DFT results

| Compound | Case | Theory | Remark | Result |
|---|---|---|---|---|
| Ag_Si in TiSi(210) (Si/Ti-terminated, site depth 3.4 Å) | lattice parameters b < c < a | BEEF-vdW on rescaled rev-vdW-DF2 geometries | the same calculation in rev-vdW-DF2 missed its lab check on pure metals | Ag_Si defect formation energy with chemical potentials from solid Ag and solid Si 2.86 eV; segregation energy relative to the equivalent site 5.0 Å below the surface (negative if this site is favored) 0.13 eV |
| substitutional Ir at the Si site 3.3 Å below the Ni/Si-terminated NiSi(010) surface | shortest axis b, longest axis c | r2SCAN+rVV10 on rescaled rev-vdW-DF2 geometries | the same calculation in rev-vdW-DF2 missed its lab check on pure metals | Ir_Si defect formation energy with chemical potentials from solid Ir and solid Si 1.43 eV; segregation energy relative to the equivalent site 5.0 Å below the surface (negative if this site is favored) -1.03 eV |